Simulation summary

pristine cubic TaN(100), distorted, tetraisopropoxohafnium adsorbed, 1.54 nm² supercell / r2SCAN+rVV10 (remark: the ideal slab's distortion is peculiar to this cell) / shortest distance from the molecule's Hf to the surface's N 2.18 Å / shortest distance from the molecule's O to the surface's Ta 2.11 Å / elongation of the molecule's most stretched Hf-O bond on adsorption 16 % / net Bader charge of the adsorbed molecule -0.58 e